Formula  Space group  Functional  Remark  E_f [eV/atom]
SnWO₅  Cm, no. 8  hybrid DFT (HSE06)  doubtful: it includes the strain energy of another functional's geometry  -1.79
NaGaSnO4  I-4  hybrid DFT (HSE06)  doubtful: it includes the strain energy of another functional's geometry  -1.74